Calculated properties

diamond (carbon), Zr_{C} center, charge +1, spin 1/2, about Cs symmetry, nucleus: C with 4 C at 1.49 to 1.58 Å and 1 Zr at 2.54 Å, 1.49 Å from the atom with the most spin, mean of 2 alike / HSE06 hybrid DFT / principal ¹³C hyperfine coupling constant of smallest magnitude -0.16 MHz / intermediate-magnitude principal value of the ¹³C hyperfine tensor -8.70 MHz / ¹³C hyperfine tensor eigenvalue with the largest absolute value -9.84 MHz / core-polarization contribution to the ¹³C isotropic hyperfine coupling constant -1.62 MHz
4H-silicon carbide, Sc_{Si}-O_{i}, 4H polytype, charge +1, spin 1, on the quasi-cubic site of Si, about C1 symmetry, nucleus: C with 3 Si at 1.85 to 1.88 Å and 1 Sc at 2.13 Å, 3.68 Å from the atom with the most spin / HSE06 hybrid DFT (remark: the ground state is unsure) / principal ¹³C hyperfine coupling constant of smallest magnitude 1.87 MHz / intermediate-magnitude principal value of the ¹³C hyperfine tensor 2.24 MHz / ¹³C hyperfine tensor eigenvalue with the largest absolute value 73.1 MHz / core-polarization contribution to the ¹³C isotropic hyperfine coupling constant -27.5 MHz
monoclinic hafnia, C_{O}-Sn_{Hf}, charge -1, spin 1/2, on the O site with 4 Hf at a mean 2.20 Å, about C1 symmetry, nucleus: C with 1 Sn at 2.06 Å and 3 Hf at 2.24 to 2.31 Å, part of the defect and with the most spin / HSE06 hybrid DFT (remark: this charge is never the stable one) / principal ¹³C hyperfine coupling constant of smallest magnitude -25.2 MHz / intermediate-magnitude principal value of the ¹³C hyperfine tensor -26.3 MHz / ¹³C hyperfine tensor eigenvalue with the largest absolute value 159 MHz / core-polarization contribution to the ¹³C isotropic hyperfine coupling constant -71.6 MHz
monoclinic zirconium dioxide, C_{O}-Hf_{Zr}, charge -1, spin 1/2, on the O site with 4 Zr at a mean 2.21 Å, about C1 symmetry, nucleus: C with 3 Zr at 2.17 to 2.27 Å and 1 Hf at 2.23 Å, part of the defect and with the most spin / HSE06 hybrid DFT (remark: this charge is never the stable one) / principal ¹³C hyperfine coupling constant of smallest magnitude -34.7 MHz / intermediate-magnitude principal value of the ¹³C hyperfine tensor -36.3 MHz / ¹³C hyperfine tensor eigenvalue with the largest absolute value 139 MHz / core-polarization contribution to the ¹³C isotropic hyperfine coupling constant -68.1 MHz